Calculations on a neutral tin-on-tellurium antisite (Sn_Te) (next to 1 Ca, 3 Pb and 2 Sn) in CaPb2SnTe4 (P2/m) (32-atom cell, from the pure elements) with N12 (remark: doubtful: it includes the strain energy of another functional's geometry) yield an E_form of 2.17 eV.
Calculations on CrH6Na3 (R-3) with optB88-vdW yield a maximum site-projected spin moment of 2.900 Bohr magnetons.
Calculations on a tellurium substitutional on sulfur (Te_S) (site 6 of 7) in Ag4CdGe2S7 (Cc) (1 in 14) with r²SCAN yield a substitution energy of 0.61 eV.
With HSE, we obtain for a neutral hydrogen interstitial (H_i) in Cs2F7Pa (C2/c) (40-atom cell) (remark: doubtful: differences from other cells or methods may come from unequal k-meshes, smearings or other settings) a maximum site-projected spin moment of 0.685 Bohr magnetons.
In the lab, undoped Sc2S3 (Fddd) shows a band gap of 2.8 eV. Calculations on the neutral scandium vacancy (V_Sc) (site 3 of 3) in scandium(III) sulfide (R-3) (30-atom cell) with DD-PBE0 (remark: doubtful: a hybrid seldom loses a moment, so this one has probably kept a false state from its start) yield a theoretical largest Eg near the Fermi energy of 1.727 eV, a theoretical energy gap between occupied and unoccupied states of 0.000 eV, a net spin magnetic moment per cell of 0.000 Bohr magnetons and a maximum site-projected spin moment of 0.000 Bohr magnetons.
With GGA-PBEsol, we obtain for Ni5Si (C2/m) a DOS near EF (about ±0.4 eV) of 1.299 states/eV per atom, a spin polarisation of the electronic states near the Fermi level of -3.50 % and a maximum site-projected spin moment of 0.051 Bohr magnetons.
Calculations on Cu2LaLuO5 (Cm) with r²SCAN yield a formation energy per atom of -2.39 eV/atom.
Calculations on an iodine substitutional on selenium (I_Se) in a sheet of ordered GaSe0.5S0.5 (1 in 8) with r²SCAN+D4 (remark: doubtful: it includes the strain energy of another functional's geometry) yield a substitution energy of 1.80 eV.
With r²SCAN, we obtain for a (110) film of Yb2Si2O7 (about 11 Å thick, with Se for the outermost O) (remark: 4f levels left out) an ionisation energy of 6.85 eV.
Calculations on a cobalt tellurite(001) slab (Pnma) (10.5 Å film) with HISS (remark: not the ground state) yield a total magnetic moment per atom of 0.60 μB per atom.
With GGA-PBEsol, we obtain for Bi2NaO6Ru (P21/c) (remark: not the ground state; without LO-TO splitting) a highest-frequency Γ mode without LO–TO splitting of 615 1/cm.
With MACE-MPA-0 (machine-learned potential), we obtain for an AsPd2Se(001) slab (P21/c) (14.2 Å film) a surface energy of 0.69 J m⁻².
With r²SCAN+rVV10, we obtain for a neutral tin-on-sulfur antisite (Sn_S) (site 1 of 2) in CdCu2S3SeSn (Cm) (32-atom cell, from the pure elements) (remark: doubtful: it includes the strain energy of another functional's geometry) an E_form of 2.72 eV.
With r²SCAN+D3(BJ), we obtain for Sc2BiSbSe6 (Cm) an average volume per atom of 25.9 Å³/atom.
With SCAN, we obtain for a MgSb2Sn(110) slab (I-42d) (9.2 Å film) an electron affinity (EA) of 4.47 eV.
Calculations on Al14CaCdSr4 (I-42m) with r²SCAN yield a calculated density of 3.100 g/cm^3, an average nearest-neighbor distance ⟨dNN⟩ of 2.832 Å, an a-axis lattice constant of 6.387 Å, a unit-cell parameter c of 23.13 Å, an average distance from Ca to its 8 nearest neighbors of 3.045 Å and an average distance from Cd to its 8 nearest neighbors of 2.953 Å.
With LDA, we obtain for a thin (010)-oriented layer of C6NbSc3Ta2 (about 14 Å thick ({11-20} on the underlying hexagonal axes), with Hf for the outermost Sc) a DOS near EF (about ±0.2 eV) of 0.308 states/eV per atom.
Calculations on a sheet of Ca2MnI6 (R-3) (1 layer) with HISS yield a theoretical Eg of 4.87 eV.
With HSE, we obtain for a H2HfSe2(110) slab (C2/m) (13.2 Å film) a surface energy of 0.34 J m⁻².
Calculations on a EuGe3Ni(100) slab (I4mm) (8.6 Å film) with r²SCAN yield a surface energy of 0.87 J m⁻².
Calculations on a neutral Ge vacancy (site 2 of 2) in Rb3KZn2Ge2 (Pm) (32-atom cell, from the pure elements) with r²SCAN+D3(BJ) (remark: doubtful) yield an E_form of 2.29 eV.
Calculations on the neutral cadmium vacancy (V_Cd) (site 5 of 5) in Cd5MgSe2Te4 (P3m1) (36-atom cell, from the pure elements) with r²SCAN+D3(BJ)-ATM yield an E_form of 3.68 eV.
With MS-PBEl, we obtain for P substituting for S (next to 1 Ag, 1 In and 2 Sb) in AgInSbS4 (Imma) (1 in 16) a DOS near EF (about ±0.4 eV) of 0.273 states/eV per atom.
With GGA-PBEsol, we obtain for BaV2O6 (C2/m) an a-axis lattice constant of 11.75 Å, a lattice constant b of 3.731 Å, a unit-cell parameter c of 7.453 Å, a calculated density of 3.461 g/cm^3, an average nearest-neighbor distance ⟨dNN⟩ of 1.813 Å and a conventional unit cell angle β of 100.0 deg.